We ran r2SCAN+rVV10 on CsAgTe (space group P6₃/mmc) and found that its magnetic moment is 0.00 μB/atom.